{"compound": "Y-Ru-Pd compound Y₂RuPd", "space_group": "P4/mmm", "method": "DFT (r2SCAN)", "mean atoms-in-molecules (AIM) basin volume for Y [Å³]": 14.9, "mean atoms-in-molecules (AIM) basin volume for Ru [Å³]": 26.0, "mean atoms-in-molecules (AIM) basin volume for Pd [Å³]": 25.9}
{"compound": "Y3Mg3Pt2Au", "space_group": "P-62m", "method": "DFT (r2SCAN)", "electronic density of states at the Fermi level N(E_F) [per eV per atom]": 0.80}
{"compound": "ordered MgTa₀.₇₅Nb₀.₂₅N₂", "space_group": "R3̄m", "method": "DFT (r2SCAN)", "d_NN(Ta–N) [Å]": 2.16, "d_NN(Mg–N) [Å]": 2.18, "d_NN(Nb–N) [Å]": 2.18}
{"compound": "Sc-Co-Pt-Ga compound Sc₂CoPtGa₄", "space_group": "Amm2", "method": "DFT (r2SCAN)", "Sc-3d N(E_F) per eV per Sc atom": 0.69, "Co-3d N(E_F) per eV per Co atom": 1.12, "Pt-5d N(E_F) per eV per Pt atom": 0.18, "Ga-4s N(E_F) per eV per Ga atom": 0.023, "Ga-4p N(E_F) per eV per Ga atom": 0.27}